compound, symmetry, system, functional, formation energy [eV per atom]
ZrNb2Br6, P-1, no spin, r²SCAN+D4, -1.19